Computed values

- CaRuO5 (calcium ruthenium oxide) (Cc): r²SCAN ρ 3.63 g/cm3, energy above the lowest-energy combination of other phases 226 meV/atom, atomisation energy per atom 4.56 eV per atom
- LiFe2Ge (Pmmn): r²SCAN maximum on-site magnetic moment 2.79 μB, volume magnetization μ0M 0.00 T, magnitude of the spin polarization at the Fermi level 0.00 %, energy of the lowest non-ferromagnetic order relative to the ferromagnetic state -31 meV per magnetic atom
- MnTa19Nb4S16 (manganese tantalum niobium sulfide) (Pm): LDA net magnetization 0.0 μB per atom
- BeMnF6 (C2): r²SCAN volume per atom 12 Å3/atom
- ZrNb2O7 (zirconium niobium oxide) (Ima2): r2SCAN+rVV10 volume per atom 12 Å3/atom
- Mg2BO4H (P21): r2SCAN+rVV10 ε(0) 4
- Sr3VO5 (strontium vanadium oxide) (I4/mcm): r2SCAN+U (remark: the magnetic order is undecided) maximum on-site magnetic moment 0.78 μB, volume magnetization μ0M 0.09 T, energy of the lowest non-ferromagnetic order relative to the ferromagnetic state 0.0 meV per magnetic atom
- TlYbZnCl7 (thallium ytterbium zinc chloride) (Cm): r²SCAN (remark: the magnetic order is undecided) net magnetization 0.0 μB per atom
- Ti3S4F (P21/c): r2SCAN+rVV10 ρ 3.34 g/cm3, energy above the lowest-energy combination of other phases 202 meV/atom, atomisation energy per atom 5.29 eV per atom
- AgS (Cmce): r2SCAN+rVV10 ρ 5.63 g/cm3, atomisation energy per atom 3.16 eV per atom
- Zr2PON (Pnma): r2SCAN+rVV10 net magnetization 0.0 μB per atom
- MgSe (magnesium selenide) (I4/mcm): r²SCAN ρ 3.11 g/cm3, energy above the lowest-energy combination of other phases 108 meV/atom, atomisation energy per atom 3.48 eV per atom; vs observed: MgSe (cubic): density = 4.2 g/cm³; MgSe (phase not stated): cohesive energy = 662 kJ/mol, or 3.43 eV per atom (heats of formation)
- SrLa2CoO6 (P21/c): r2SCAN+U ρ 6.28 g/cm3, energy above the lowest-energy combination of other phases 121 meV/atom
- Li7Ni2N3 (lithium nickel nitride) (P-3m1): r²SCAN shear modulus G 39 GPa, Young modulus 97 GPa
- LaTaTcO6 (lanthanum tantalum technetium oxide) (C2/m): r²SCAN volume per atom 14 Å3/atom
- Be4SiN4 (P-43m): HSE theoretical Eg^dir 4.46 eV
- BaAl2O6Te (P-1): r²SCAN theoretical Eg^dir 3.16 eV
- HgCuPo2 (R-3m): the relaxation of a second structure type (r2SCAN+rVV10) DFT bandgap difference (chalcopyrite minus original structure) 0.00 eV, (V_chalcopyrite − V_original)/V_original 22.9 %
- SrInRuO5 (strontium indium ruthenium oxide) (Pna21): r²SCAN net magnetization 0.0 μB per atom
- Cu2Ge2MoTe5 (P1): r2SCAN+rVV10 volume per atom 26 Å3/atom
- V2Mn3Ge (P63/mmc): r2SCAN+DMFT at 600 K with a fixed double counting, paramagnetic energy gap from paramagnetic DMFT 0.0 eV, largest DMFT instantaneous on-site magnetic moment (z component) 2.30 μB, maximum single-axis long-lived local moment of the paramagnetic phase from DMFT 1.20 μB
- AlSnN (R-3m): r2SCAN+rVV10 volume per atom 18 Å3/atom
- BiSbF (P-1): r2SCAN+rVV10 volume per atom 24 Å3/atom
- Mg2Si2As3P (C2): diffusion Monte Carlo on cohesion (with LDA's fixed nodes) E_coh (DMC) 3.49 eV per atom